Simulation summary

Ge(111) with a chemisorbed hydrogen overlayer, band of the Ge-H stretch of GeH bonded to three Ge (one mode per cell) at the reacting site before the step AsH3(g) + H* → AsH2* + H2(g) (at a surface Ge atom), 1.2 nm² cell | r2SCAN+rVV10 | mean length of the stretching bonds: 1.545 Å | Cartesian force constant between the bond's two atoms (along the bond): 14.6 eV/Å²
hydroxylated α-Al2O3(0001), with 15.3 bridging OH per nm², band of the O-H stretch of OH bonded to two Al (the lower in wavenumber of 2 such; 7 modes per cell), 1.4 nm² cell | DFT-PBEsol | mean length of the stretching bonds: 0.973 Å
OH-terminated α-cristobalite SiO2(101) with 4.9 single Si-OH groups per nm², band of the symmetric Ru-C stretch of CH bonded to two C and Ru (one mode per cell) at the reacting site after the step O-H* + RuCp2 → O-Ru(C5H5)* + CpH, 1.6 nm² cell | DFT-PBEsol (remark: the product may have lower forms) | mean length of the stretching bonds: 2.102 Å
H/Si(100)-(2×1) at 1 ML coverage (one H on each dimerized Si), band of the antisymmetric C-H stretch of CH3 bonded to O (the lower in wavenumber of 2 such; 2 modes per cell) at the reacting site after the step Si-H* + Si(nPr)(OMe)3 → Si-Si(nPr)(OMe)2* + MeOH, 1.2 nm² cell | rev-vdW-DF2 (remark: the product may have lower forms) | mean length of the stretching bonds: 1.105 Å
hydroxylated m-HfO2(-111) surface (OH coverage: 2.3 nm⁻² terminal, 2.3 nm⁻² bridging), band of the O-H stretch of OH bonded to Hf (one mode per cell) at the reacting site before the step OH* + EtSH → SEt* + H2O, 1.3 nm² cell | r2SCAN+rVV10 | mean length of the stretching bonds: 0.961 Å | Cartesian force constant between the bond's two atoms (along the bond): 49.7 eV/Å²
(NH2 + H)/AlN(10-10) at full coverage (one NH2 atop each surface Al, one H atop each surface N), band of the antisymmetric Al-N stretch of NH bonded to three Al (mixed with the skeletal bend at NH bonded to three Al; skeletal bend at Al bonded to four N; 9 modes per cell), 0.9 nm² cell | rev-vdW-DF2 | mean length of the stretching bonds: 1.895 Å
β-Si3N4(0001) with 6.0 NH2 and 6.0 NH per nm², band of the antisymmetric N-H stretch of hydrogen-bonded NH2 bonded to Si (the lower in wavenumber of 2 such; 3 modes per cell) at the reacting site after the step N-MoF5* + N2H4 → N-MoF4(NHNH2)* + HF (earlier: MoF6 binds at N-H and loses F as HF; one surface proton had also moved), 1.5 nm² cell | rev-vdW-DF2 (remark: the product may have lower forms) | mean length of the stretching bonds: 1.023 Å
clean Si0.75Ge0.25(001)-2×1, band of the Si-Si stretch of SiH3 bonded to Si (mixed with the motion of the slab's own bonds; one mode per cell) at the reacting site after the step SiH4(g) → SiH3* + H* (at the two atoms of one dimer (bare Si and bare Si)), 2.4 nm² cell | rev-vdW-DF2 (remark: the product may have lower forms) | mean length of the stretching bonds: 2.345 Å